| compound | case | theory | remark | increase in I_IR per cell, reported as one line of the same peak amplitude [km/mol] |
|---|---|---|---|---|
| Si(100)-(2×1), with one H on each dimer atom | gain peak (mostly the wag of CH2 bonded to two C) in the infrared difference spectrum (after less before, reacting groups only, field normal to the surface, 20 cm-1 line width) of the step Si-H* + Si(nPr)(OMe)3 → Si-Si(nPr)(OMe)2* + MeOH, 1.2 nm² cell | r2SCAN+rVV10 | not checked against measurements; this method's intensities are noisy on Si and Ge, and weak ones by twofold or more; the product may have lower forms | 2.3 |
| β-Si3N4(0001) with 6.0 NH2 and 6.0 NH per nm² | gain peak (mostly the N-H stretch of weakly hydrogen-bonded NH bonded to two Si) in the infrared difference spectrum (after less before, reacting groups only, field normal to the surface, 20 cm-1 line width) of the step N-H* + SiH3(NiPr2) → N-SiH3* + HNiPr2, 1.5 nm² cell | r2SCAN+rVV10 | not checked against measurements; the product may have lower forms | 10 |
| OH-terminated α-cristobalite SiO2(101) with 4.9 single Si-OH groups per nm² | gain peak (mostly the antisymmetric deformation of CH3 bonded to C) in the infrared difference spectrum (after less before, reacting groups only, field normal to the surface, 20 cm-1 line width) of the step O-H* + Si(nPr)(OMe)3 → O-Si(nPr)(OMe)2* + MeOH, 1.6 nm² surface cell | r2SCAN+rVV10 | not checked against measurements; the product may have lower forms | 16 |
| hydroxylated (-111)-oriented monoclinic HfO2 surface with 2.3 × 10¹⁴ terminal and 2.3 × 10¹⁴ bridging OH per cm² | gain peak (mostly the symmetric C-H stretch of CH3 bonded to O; the higher in wavenumber of 2 such) in the infrared difference spectrum (after less before, reacting groups only, field normal to the surface, 20 cm-1 line width) of the step O-H* + Hf(OMe)4 → O-Hf(OMe)3* + MeOH, 1.3 nm² surface cell | r2SCAN+rVV10 | not checked against measurements; the product may have lower forms | 39 |
| surface-hydroxylated α-Al2O3(0001) with bridge-bonded OH at an areal density of 15.3 nm⁻² | gain peak (mostly the antisymmetric C-H stretch of CH3 bonded to Si; the lower in wavenumber of 2 such) in the infrared difference spectrum (after less before, reacting groups only, field normal to the surface, 20 cm-1 line width) of the step O-H* + SiMe2(NMe2)2 → O-SiMe2(NMe2)* + HNMe2, 1.4 nm² surface cell | r2SCAN+rVV10 | not checked against measurements; the product may have lower forms | 8.3 |